Within LDA (VWN), W6AlSi [Pm-3] is found to have a DOS near E<sub>F</sub> (about ±0.2 eV) of 0.447 states/eV per atom.